crystal  space group  system  functional  relative volume change [%]
ordered MgSe0.5Te0.5  R-3m, #166  under 1 GPa pressure  r²SCAN  -1.661
Nb-Mo compound Nb5Mo3  P4/mmm, #123  under 4.5 GPa pressure  r²SCAN  -2.035